Simulation summary

Cs11K3 (Immm) by r²SCAN → electron occupation of the 5p subshell per cesium atom 6.0, occupied Cs 5p band centre relative to EF -11.30 eV, electron occupation of the 3p subshell per potassium atom 6.0, occupied K 3p band centre relative to EF -16.42 eV
CoMnTi2 (P4/mmm) by r²SCAN → electron occupation of the 3d subshell per titanium atom 2.9, occupied Ti 3d band centre relative to EF -2.05 eV, electron occupation of the 3d subshell per manganese atom 6.1, occupied Mn 3d band centre relative to EF -1.35 eV, electron occupation of the 3d subshell per cobalt atom 7.8, occupied Co 3d band centre relative to EF -2.38 eV
Rh4Lu5Ge10 (P4/mbm) by r²SCAN → electron occupation of the 4s subshell per germanium atom 1.3, occupied Ge 4s band centre relative to EF -8.97 eV, electron occupation of the 4p subshell per germanium atom 2.8, occupied Ge 4p band centre relative to EF -3.42 eV
C7H6ClNO (P21/c) by r²SCAN+rVV10 → electron occupation of the 2p subshell per carbon atom 2.8, mean energy of the filled carbon 2p states measured from the valence band edge -4.78 eV, electron occupation of the 1s subshell per hydrogen atom 0.7, mean energy of the filled hydrogen 1s states measured from the valence band edge -5.99 eV, electron occupation of the 2p subshell per oxygen atom 4.5, mean energy of the filled oxygen 2p states measured from the valence band edge -4.56 eV
Ru2GeP (P2_1/c) by r²SCAN → electron occupation of the 3p subshell per phosphorus atom 3.3, occupied P 3p band centre relative to EF -4.98 eV
PuBaS3 (Pnma) by r²SCAN+rVV10 → electron occupation of the 5p subshell per barium atom 6.0, mean energy of the filled barium 5p states measured from the valence band edge -12.23 eV, electron occupation of the 6d subshell per plutonium atom 2.5, electron occupation of the 5f subshell per plutonium atom 5.1, mean energy of the filled plutonium 5f states measured from the valence band edge -1.38 eV, electron occupation of the 3p subshell per sulfur atom 4.7
TaCr2MnO8 (Cmmm) by r²SCAN+U → electron occupation of the 3d subshell per manganese atom 4.8, mean energy of the filled manganese 3d states measured from the valence band edge -4.77 eV, electron occupation of the 3d subshell per chromium atom 4.0, mean energy of the filled chromium 3d states measured from the valence band edge -2.82 eV, electron occupation of the 5d subshell per tantalum atom 2.3, mean energy of the filled tantalum 5d states measured from the valence band edge -4.97 eV
Pt15Mn4Ti (P4/mmm) by r²SCAN → electron occupation of the 3d subshell per titanium atom 2.8, occupied Ti 3d band centre relative to EF -3.06 eV, electron occupation of the 3d subshell per manganese atom 5.5, occupied Mn 3d band centre relative to EF -2.87 eV, electron occupation of the 5d subshell per platinum atom 9.0, occupied Pt 5d band centre relative to EF -3.54 eV